1. Al2O3 covered by AlTc: DFT-r2SCAN (remark: a learned potential made the glass) Φm,vac (separated metal slab) 4.20 eV, unrelaxed work of adhesion 1.81 J m-2
2. Al2GaN3 (Cm, #8): DFT-HSE06 HSE06 Fermi surface complexity factor for electrons 1, HSE06 electron effective mass along the lightest direction 0.28 mₑ, largest principal electron effective mass (HSE06) 0.29 mₑ, smallest HSE06 direct gap between the first and second conduction bands near the band edge 1.65 eV, assured Nv*K* for electrons (HSE06) 1, assured DOS mass md* for electrons from HSE06 0.28 mₑ
3. hexagonal Co(10-10)/hexagonal Ru(10-11) interface: r2SCAN+rVV10 W_sep 4.84 J m-2, shortest film–substrate distance 2.35 Å, Φ(film) − Φ(substrate) -0.227 eV
4. Ga6NbZr (P4/mmm, #123): DFT-r2SCAN volumetric mass density 7.63 g/cm3, energy above the convex hull of competing phases 4 meV per atom, cohesive energy (E_coh) 4.07 eV/atom, density of states at the Fermi level 0.17 per eV per atom
5. tetragonal MnPd(001)/cubic PbS(100) contact: r2SCAN+rVV10 with HSE06 band edges (remark: this method failed a lab check: a barrier's change between two metals on one substrate) hole injection barrier 0.803 eV
6. Rh(001)/rhombohedral perovskite-type LaAlO3(10−10): r2SCAN+rVV10 interfacial distance 1.51 Å
7. cubic Si(100) covered by tetragonal Ga2AsP(112) [zincblende (110)], fit 4: r2SCAN+rVV10 with HSE06 band edges band offset VBM(film) − VBM(substrate) -0.0793 eV, band offset CBM(film) − CBM(substrate) 0.565 eV
8. cubic RuAl(100)/InSe(0001) [P-6m2] interface: r2SCAN+rVV10 shortest film–substrate distance 2.43 Å, interfacial dipole shift -0.602 eV